Simulation summary

hexagonal La2O3, Mn replacing La (Mn_La), q = +1, S = 3/2, approximate Cs symmetry / r²SCAN on HSE06 geometries (remark: this charge is never the stable one) / total spin population on the La atoms: 0.04 electrons / total spin population on the Mn atoms: 2.65 electrons / total spin population on the O atoms: 0.31 electrons